Simulation summary

| Crystal | Case | Theory | Remark | Result |
|---|---|---|---|---|
| β-Si3N4(0001) with 6.0 OH and 6.0 NH per nm² | etch step (*N)2(*NH)Si(OH) + HF(g) + NH3(g) → (*N)2SiF(OH)···*NH2 + NH3(g) (HF adding across the Si-N back bond (to *NH), with NH3 as the proton's relay), 1.50 nm² cell | HSE06-D3(BJ)//r2SCAN+rVV10 with a CCSD(T) cluster correction | not checked against measurements; a proton is already shared or passed in the adsorbed state; the surface is metastable, as it has a lower form | co-adsorption energy of both molecules before reaction (negative if bound) -1.23 eV |
| Ge(111) terminated with one Br per outermost Ge atom | etch step (*Ge)3GeBr + H2O(g) + H2O(g) → (*Ge)3Ge(OH) + HBr(g) + H2O(g) (H2O replacing Br, with a second H2O as the proton's relay), 1.25 nm² cell | r2SCAN+rVV10 | not checked against measurements | co-adsorption energy of both molecules before reaction (negative if bound) -0.54 eV; reaction energy (from the separated reactants to the separated products) 0.67 eV; reaction energy (from the separated reactants to the adsorbed products, before desorption) -0.17 eV; desorption energy of both gaseous products 0.84 eV |
| hydroxylated (101) surface of α-cristobalite SiO₂ with 4.9 single silanol groups nm⁻² | etch step (*NH)(*O)2SiF + HF(g) + NH3(g) → (*O)2SiF2···*NH2 + NH3(g) (HF adding across the Si-N back bond, with NH3 as the proton's relay; NH in place of one of the site's O neighbours), 1.63 nm² cell | rev-vdW-DF2//r2SCAN+rVV10 | not checked against measurements; a proton is already shared or passed in the adsorbed state | co-adsorption energy of both molecules before reaction (negative if bound) -1.55 eV |